formula & symmetry & system & theory & net magnetization [μB per atom] \\
\hline
Ti2FeIr2PdZnGa & I2_12_12_1, No. 24 & uniaxial strain ∥ [100]: +2.4%, transverse dimensions constant & PBEsol & 0.0 \\
Co3RuNi4Si4 & Cm & - & HSE06 & 0.4 \\
Sc4RhCo2Hg & R-3m, No. 166 & -2.4% (0001) biaxial strain & PBEsol & 0.0 \\
TiMn2Al & P4/mmm, No. 123 & - & LDA & 0.7 \\
MnZrO3 & R3c, No. 161 & +1.5% (0001) biaxial strain, out-of-plane dimension fixed & HSE06 & 0.0 \\
Zr2VS4Te2 & Cm, No. 8 & [010]–[001] shear strain: +3% & HSE06+D3(BJ) & 0.2 \\
NbCo2 & P6_3/mmc, No. 194 & +0.8% (0001) biaxial strain & HSE06 & 1.4 \\
Ag7Ni3 & C2/m & - & HSE06 & 0.2 \\